DFT results

| compound | space group | method | remark | result |
|---|---|---|---|---|
| intermetallic GdMgGa | P-62m, no. 189 | DFT-r2SCAN | - | V_zz(Gd) 13.0 ×10²¹ V/m²; EFG asymmetry (Gd) 0.92; magnitude of C_Q(Gd) 400 MHz; highest nuclear quadrupole resonance frequency of gadolinium 226 MHz; V_zz(Mg) -0.39 ×10²¹ V/m²; EFG asymmetry (Mg) 0.65 |
| Ni₉Sn₂Te (nickel tin telluride) | P4/mmm, no. 123 | DFT-r2SCAN | - | reflectance at 450 nm 46 %; reflectance at 550 nm 59 %; reflectance at 633 nm 66 %; reflectance at 650 nm 67 % |
| intermetallic Sc₃PtGa₂ | P4/mmm, no. 123 | DFT-r2SCAN | - | nearest-neighbour bond length d(Sc–Pt) 2.84 Å; nearest-neighbour bond length d(Sc–Ga) 2.89 Å |
| intermetallic BaCaCu₂ | Amm2, no. 38 | DFT-r2SCAN | - | imaginary dielectric function ε_2 (interband only) at 0.5 eV 55; imaginary dielectric function ε_2 (interband only) at 0.75 eV 43; imaginary dielectric function ε_2 (interband only) at 1 eV 24; imaginary dielectric function ε_2 (interband only) at 1.25 eV 15; imaginary dielectric function ε_2 (interband only) at 1.5 eV 18; imaginary dielectric function ε_2 (interband only) at 2 eV 9.7 |
| NaNd(SO₄)₂ | P-1, no. 2 | DFT-r2SCAN | - | elastic stiffness constant C44 18.9 GPa; elastic stiffness constant C55 27.3 GPa; elastic stiffness constant C66 30.7 GPa; elastic stiffness constant C14 4.9 GPa; elastic stiffness constant C15 5.1 GPa; elastic stiffness constant C16 6.6 GPa |
| intermetallic La₂Pt₅Ga₃ | Ibam, no. 72 | DFT-r2SCAN | - | V_zz(La) 6.78 ×10²¹ V/m²; EFG asymmetry (La) 0.41; magnitude of C_Q(La) 33.8 MHz; highest nuclear quadrupole resonance frequency of lanthanum 7.11 MHz |
| CsMnCmSe₃ | Cmcm, no. 63 | DFT-HSE06 | - | calculated bandgap 2.92 eV |
| intermetallic BaZnGaAl₂ | I4mm, no. 107 | DFT-r2SCAN | metallic, and in good metals electrons carry most of the heat | bulk/shear modulus ratio 1.41; longitudinal elastic wave velocity (v_l) 4.75 km s⁻¹; shear sound velocity 2.87 km s⁻¹; average acoustic velocity 3.17 km s⁻¹; T_D 336 K; minimum lattice thermal conductivity 0.74 W/(m·K) |
| intermetallic Mn₃NiRh₁₂ | P4/mmm, no. 123 | DFT-r2SCAN | - | free-carrier plasma frequency 4.62 eV; root mean square (RMS) electron velocity on the Fermi surface 3.18 ×10⁵ m/s; ρλ 8.06 ×10⁻¹⁶ Ω m²; minimum plasma energy ħω_p 3.91 eV; maximum Drude plasma frequency 4.94 eV; resistivity–mean free path product along the best axis 7.11 ×10⁻¹⁶ Ω m² |
| Sr5Au2Zn | I4/mcm | DFT-r2SCAN | - | volume scaling exponent of the magnetic moment -1.67; bulk modulus −V(∂P/∂V) 26.9 GPa |
| La3Pt2Au3 | Cmcm | DFT-r2SCAN | - | position of the reflectivity dip 510 nm; reflectivity at the dip wavelength 40 % |
| CeCu4Hg | F-43m | DFT-r2SCAN | - | average partial charge on cerium by Bader partitioning 1.45 e; average partial charge on copper by Bader partitioning -0.21 e; average partial charge on mercury by Bader partitioning -0.59 e |